Computed values

- amorphous SiO2 between Pt(111) electrodes, model's only Pt atom bonded to nine Pt and one O in the electrode in a stack: PBEsol on r2SCAN geometries (remark: atoms' shifts narrowly missed their lab check; one small model of the interface; the stack has a lower, rebuilt form) Pt 4f binding-energy shift without final-state screening, taking the mean line inside the electrode as zero 0.19 eV